Computed values

| Crystal | Case | Functional | Remark | Fermi-level offset E_F − E_v at a p-type sheet carrier concentration of 3×10¹³ cm⁻² [meV] | Fermi-level offset E_F − E_v at a p-type sheet carrier concentration of 1×10¹³ cm⁻² [meV] | Fermi-level offset E_F − E_v at a p-type sheet carrier concentration of 0.3×10¹³ cm⁻² [meV] | Fermi level relative to the conduction band minimum at an electron density of 0.3×10¹³ cm⁻² [meV] | Fermi level relative to the conduction band minimum at an electron density of 1×10¹³ cm⁻² [meV] | Fermi level relative to the conduction band minimum at an electron density of 3×10¹³ cm⁻² [meV] |
|---|---|---|---|---|---|---|---|---|---|
| a 4-layer stack of MoSe2 in AbA BcB AbA BcB stacking | sites lettered from the bottom, anions in capitals, doped by two symmetric gates, carriers at 300 K, atoms held fixed | rev-vdW-DF2 | not checked against measurements; rough if the carriers fill a light pocket | -56 | -9 | 30 | -69 | -36 | -2 |